Task: estimate the r2SCAN+rVV10 result for trigonal SnV2O6 [P-31m].
Answer: shear modulus G 115 GPa and Young's modulus (Y) 297 GPa

Task: estimate the DFT (r2SCAN) result for Ba6Ga2O8(O2) [I4/m].
Answer: B_0 70 GPa